DFT-PBEsol predicts that LaCaTeSe [P4mm] ((4+4) SL) has an atomic volume of 29.3 Å3/atom.
r2SCAN0 predicts that CsCu2Cl2I [P21/m] has a calculated band gap of 4.49 eV.
PET-MAD-S 1.6 (machine-learned potential) predicts that copper indium diselenide (CuInSe₂) [P4̄m2] has a B_0 of 59 GPa. In the lab, CuInSe2 (chalcopyrite, I-42d) shows a bulk modulus of 48 GPa.
DFT-PBEsol gives PdYAsP [P4/nmm] a B_0 of 102 GPa.
optB88-vdW gives ordered Mg₀.₂₅Hg₀.₂₅Cd₀.₅Se [I4̄] ((1+1) SL) (remark: doubtful: it includes the strain energy of another functional's geometry) a heat of formation of -0.65 eV/atom.
DFT-PBEsol predicts that FeMnMo₂V₄ [Pmm2] has a heat of formation of -0.17 eV/atom.
PET-OMAD-S (machine-learned potential) predicts that ordered K₀.₅Na₀.₅CuTe₀.₅Se₀.₅ [P3m1] ((1+1) SL) has a Debye temperature derived from elastic moduli of 247.0 K.
PBEsol+DMFT predicts that ordered Cr₂As₀.₅P₀.₅ [P4/nmm] ((2+2) SL) (remark: not the ground state) has a maximum long-time d-shell magnetic moment in the paramagnetic phase of 2.805 μ_B and a largest equal-time local magnetic moment of any d shell of 3.234 μ_B.
MS-PBEl predicts that Rh₂W [Cmcm] (remark: doubtful: it includes the strain energy of another functional's geometry) has a heat of formation of -0.27 eV/atom.
DFT-r2SCAN predicts that BaPbTi2S6 [P4/mmm] (2 + 2 superlattice) has a density of 4.775 g/cm³, a mean nearest-neighbour (NN) spacing of 2.570 Å, an a of 4.793 Å, a cell parameter along the c axis of 19.15 Å, an average distance between Ba and its 12 nearest neighbours of 3.410 Å and an average distance between Pb and its 12 nearest neighbours of 3.370 Å.
DFT-r2SCAN predicts that Nb₂TaSiGe [Cmmm] ((2+2) SL) has a density of 9.596 g/cm³, a mean nearest-neighbour (NN) spacing of 2.563 Å, an a of 9.566 Å, a lattice constant b of 9.592 Å, a cell parameter along the c axis of 3.527 Å and an average distance between Si and its 9 nearest neighbours of 2.615 Å.
rev-vdW-DF2 predicts that PbCoMnZr [F4̄3m] (remark: not the ground state; doubtful: the cells may be in different spin or electronic states, so their differences needn't come from the stated change) has a magnetic moment per atom of 0.96 μB per atom.
MACE-MPA-0 (machine-learned potential) gives ordered Sr₀.₅Ca₀.₅GeN [P2₁/m] ((2+2) SL) an atomic volume of 17.5 Å3/atom.
DFT-PBEsol predicts that Ir₇Ni₂CoFe₂ [Cmmm] ((1+1) SL) has an atomic volume of 12.7 Å3/atom.
DFT-r2SCAN gives ordered Zr₂Se₀.₅S₀.₅ [C2/m] a density of electronic states g(E) within roughly 0.4 eV on either side of the Fermi level of 0.544 states/eV per atom.
optB86b-vdW predicts that SnHfTe₄ [P3m1] ((1+1) SL) has a density of electronic states g(E) within roughly 0.4 eV on either side of the Fermi level of 0.406 states/eV per atom.
DFT-PBEsol predicts that Fe₃PdPt [I4mm] has a heat of formation of -0.05 eV/atom.
MACE-MPA-0 (machine-learned potential) predicts that HfZrB [P2/m] (1 + 1 superlattice) has a G_VRH of 63.81 GPa, a Hill-averaged Young's modulus of 165.0 GPa, a Voigt-Reuss-Hill Poisson ratio ν_VRH of 0.293, a longitudinal acoustic velocity (polycrystalline average) of 4.828 km s⁻¹, a transverse sound velocity v_t of the polycrystalline aggregate of 2.612 km s⁻¹ and a Debye temperature derived from elastic moduli of 340.2 K.
PET-OMat-S (machine-learned potential) gives TiIrRhZn [F-43m] a heat of formation of -0.74 eV/atom.
DFT-r2SCAN predicts that Pt2B [Pnnm] has an atomic volume of 13.1 Å3/atom.
MS-B86bl predicts that RhTa₆Sb [P4̄m2] ((2+2) SL) has a density of electronic states g(E) within roughly 0.4 eV on either side of the Fermi level of 0.740 states/eV per atom.
DFT-PBEsol predicts that ordered Cd₀.₅Zn₀.₂₅Hg₀.₂₅S [Pm] ((1+1) SL) has a CBM effective mass of 0.08 m_0.
PET-OMat-S (machine-learned potential) gives CoFeC [P2/m] ((1+1) SL) a heat of formation of 0.04 eV/atom.
DFT-HSE06 predicts that AlGaTe3 [Pmm2] (2 + 2 superlattice) has an average distance between Ga and its 4 nearest neighbours of 2.646 Å.
DFT-HSE06 predicts that ordered Fe₃Al₀.₅Ga₀.₅ [Pmmm] ((3+3) SL) has a calculated band gap of 0.00 eV.
rVV10 gives 1T-niobium disulfide [P3̄m1] an atomic volume of 19.9 Å3/atom.
v2-sregTM gives LaRuGe [P4/nmm] a density of electronic states g(E) within roughly 0.4 eV on either side of the Fermi level of 0.707 states/eV per atom.
PBEsol+DMFT predicts that MnVRh2 [P4/mmm] (1 + 1 superlattice) (remark: not the ground state) has a maximum long-time d-shell magnetic moment in the paramagnetic phase of 3.490 μ_B and a largest equal-time local magnetic moment of any d shell of 3.671 μ_B.
optPBE-vdW predicts that AuSrP [I4̄m2] (remark: doubtful: it includes the strain energy of another functional's geometry) has a heat of formation of -0.88 eV/atom.
SevenNet-0 (machine-learned potential) gives Cu₂EuBaSe₂F₂ [P4mm] ((1+1) SL) a G_VRH of 20.20 GPa, a Hill-averaged Young's modulus of 54.39 GPa, a highest phonon frequency at q = 0 for the cell used in the calculation of 266.5 cm⁻¹, a Voigt-Reuss-Hill Poisson ratio ν_VRH of 0.346, a longitudinal acoustic velocity (polycrystalline average) of 3.624 km s⁻¹ and a transverse sound velocity v_t of the polycrystalline aggregate of 1.758 km s⁻¹.
DFT-PBEsol predicts that HfCo₂SiGe [P4/mmm] ((2+2) SL) has a density of electronic states g(E) within roughly 0.4 eV on either side of the Fermi level of 0.624 states/eV per atom.
DFT-r2SCAN predicts that ordered Cr₂FeAl₀.₅Ga₀.₅ [Pmmm] ((1+1) SL) has a heat of formation of 0.17 eV/atom.